Computed values

cubic CaZrO3 (Pm-3m), on the lattice of SrZrO3 | DFT (PBE) (remark: doubtful) | harmonic mean of the directional hole effective masses: 1.335 mₑ
Ba2WTeO8 (I-4, No. 82) | DFT (PBEsol) (remark: doubtful) | harmonic mean of the directional hole effective masses: 3.340 mₑ
Pb2HfTiS6 (Pmm2) | PBEsol+U (remark: doubtful: it relaxed to a cell whose proportions differ from the given one's by over 8%) | harmonic mean of the directional hole effective masses: 0.630 mₑ
SnGe4Si (C2, No. 5), strained +1.8% in shear between [100] and [010] | DFT (PBEsol) (remark: doubtful: the gap is so narrow that the bands may be inverted) | harmonic mean of the directional hole effective masses: 0.253 mₑ
α-BiFeO3, at 20 GPa | PBEsol+U (remark: doubtful) | harmonic mean of the directional hole effective masses: 1.589 mₑ
InGaO3 (R-3, No. 148), +2.4% (0001) biaxial strain, out-of-plane dimension fixed | DFT (PBEsol) | harmonic mean of the directional hole effective masses: 2.453 mₑ | strain energy: 17.48 meV/atom | average in-plane stress (tensile positive): 10.30 GPa
γ-CuI (F-43m, No. 216), (111) biaxial strain, ε = -1% | DFT (PBE) | harmonic mean of the directional hole effective masses: 0.447 mₑ | strain energy: 1.357 meV/atom | average in-plane stress (tensile positive): -0.738 GPa; vs expt.: unstrained CuI (F-43m): hole mass 1.4 m_e (from emission band temperature shift, exciton-electron collision emission)
KAg2PS4 (I-42m), at 2 GPa | PBEsol+D3 | harmonic mean of the directional hole effective masses: 0.403 mₑ
ordered W0.25Mo0.75S2 (Pmm2, No. 25), (010) biaxial strain, ε = +2% | optB86b-vdW | harmonic mean of the directional hole effective masses: 0.687 mₑ
ordered Ga0.75Al0.25Te0.125Se0.875 (P3m1, No. 156), (10-10) biaxial strain, ε = -0.5% | r²SCAN+D3(BJ) | harmonic mean of the directional hole effective masses: 0.280 mₑ | strain energy: 0.372 meV/atom | average in-plane stress (tensile positive): -0.362 GPa
Hf3GeO8 (P2/m, No. 10), at 3 GPa | WC | harmonic mean of the directional hole effective masses: 1.792 mₑ
PbCaSb4O12 (P-31m, No. 162) | DFT (PBEsol) (remark: doubtful) | harmonic mean of the directional hole effective masses: 2.887 mₑ
K3AgCr2O8 (P-3m1, No. 164), constrained to the K3NaCr2O8 lattice | DFT (PBE) (remark: doubtful) | harmonic mean of the directional hole effective masses: 5.319 mₑ
ordered Ge0.125Si0.875 (Pmm2, No. 25), strained +1.5% in shear between [100] and [010] | r2SCAN meta-GGA | harmonic mean of the directional hole effective masses: 0.205 mₑ | strain energy: 0.748 meV/atom | shear stress: 0.782 GPa
GaPO4 (I-4, No. 82) | DFT (PBEsol) (remark: doubtful) | harmonic mean of the directional hole effective masses: 4.647 mₑ
ordered Mo0.5W0.5SSe (P-6m2, No. 187), (0001) biaxial strain, ε = -0.75% | PBE+D3(BJ) | harmonic mean of the directional hole effective masses: 0.796 mₑ | strain energy: 1.833 meV/atom | average in-plane stress (tensile positive): -2.010 GPa